First-principles data

According to r²SCAN+rVV10, the ligand transfer F* + Hhfac → hfac* + HF, which hands hfac to a top Hf atom (originally bonded to 5 F and 3 O) on fluorinated monoclinic HfO2(-111), with 18.3 F per nm² (1.31 nm² cell) (remark: not checked against measurements; the starting site has a lower form; the surface is metastable, as it has a lower form) has an initial-state adsorption energy E_ads (negative values indicate binding) of -0.92 eV, an E_rxn, isolated reactants to isolated products of -0.20 eV and a reaction energy before product desorption, relative to the separated reactants of -0.21 eV.

According to RPBE//r²SCAN+rVV10, the etch step (*O)2SiF2 + HCl(g) → (*O)SiClF2 + *OH (HCl breaking the Si-O back bond) on a-SiO₂ with 4.1 F atoms/nm² (reacting Si: initial d(Si-F) = 1.56, 1.58 Å, d(Si-O) = 1.60, 1.61 Å, 1.61 Å bond broken, 1.45 nm² supercell) (remark: not checked against measurements; one patch of a glass that a learned potential made; one site of one small amorphous model; the surface is metastable, as it has a lower form) has a binding energy of the reactant to the surface (negative if bound) of 0.11 eV, a ΔE_rxn from isolated reactants to product of 0.56 eV and a reaction energy from separated reactants to product at the most favorable site found of 0.10 eV.

At the rev-vdW-DF2//r²SCAN+rVV10 level, the ligand transfer O* + Hacac → O-H* + acac*, which hands acac to a top Zr atom (originally bonded to 6 O) on bare monoclinic ZrO2(-111) (1.33 nm² cell) (remark: not checked against measurements) shows an initial-state adsorption energy E_ads (negative values indicate binding) of -1.40 eV, a reaction energy referenced to the separated reactants of -2.03 eV and a reaction energy (from the separated reactants to the product, in the surface's lowest form found) of -2.25 eV.

According to HSE06-D3(BJ)//r²SCAN+rVV10, the reaction O-H* + HfCl4 → O-HfCl3* + HCl (first ligand exchange) on GaN(0001), with OH on three in four of the top Ga atoms and H2O on the rest (A = 1.05 nm² per surface cell) (remark: not checked against measurements; other bonds change too; the polar slab has an unscreened field) has a binding energy before reaction (negative if bound) of -2.41 eV, an energy of reaction between isolated reactants and isolated products of -1.59 eV, a reaction energy ΔE, separated reactants → adsorbed products (before desorption) of -1.91 eV and a desorption energy of the gaseous product of 0.32 eV.

According to ωB97M-V//r²SCAN+rVV10, the reaction SiCl2(g) + H* → SiHCl2* (insertion in a surface bond) at a surface Si atom on H-terminated Si(001)-(2×1) with one subsurface Ge atom directly below the reaction site (A = 2.36 nm² per surface cell) (remark: not checked against measurements) has a binding energy before reaction (negative if bound) of -0.55 eV and an energy of reaction, from isolated reactants to product of -1.79 eV.

At the RPBE//r²SCAN+rVV10 level, the etch step (*O)(*Si)(*SiH)SiF + HF(g) → (*Si)(*SiH)SiF2···*OH (HF adding across the Si-O back bond; O inserted in one of its back bonds) on H-terminated Si(100)-(2×1) (one H per dimer atom) (simulation cell of 1.18 nm²) (remark: not checked against measurements) shows a binding energy of the reactant to the surface (negative if bound) of -0.08 eV, a ΔE_rxn from isolated reactants to product of 0.73 eV and a reaction energy from separated reactants to product at the most favorable site found of 0.54 eV.

According to rev-vdW-DF2//r²SCAN+rVV10, the etch step (*N)3Si(NH2) + H2O(g) → (*N)2Si(NH2)(OH) + *NH (H2O breaking the Si-N back bond) on amorphous Si3N4 with 4.3 NH2 and 4.3 NH per nm² (at the Si that starts bonded to N at 1.72, N at 1.75, N at 1.77 and N at 1.77 Å, whose 1.77 Å bond breaks, 1.16 nm² cell) (remark: not checked against measurements; one patch of a glass that a learned potential made; one site of one small amorphous model; the surface is metastable, as it has a lower form) has a binding energy of the reactant to the surface (negative if bound) of -0.66 eV and a reaction energy from separated reactants to product at the most favorable site found of -0.62 eV.

At the r²SCAN+rVV10 level, the reaction Hf(NEtMe)4 → Hf(NEtMe)3* + NEtMe* (dissociative adsorption) on TiN(100) surface, no adsorbates or surface termination groups (A = 1.16 nm² per surface cell) (remark: not checked against measurements; its electronic state is in doubt) shows a binding energy before reaction (negative if bound) of -2.83 eV.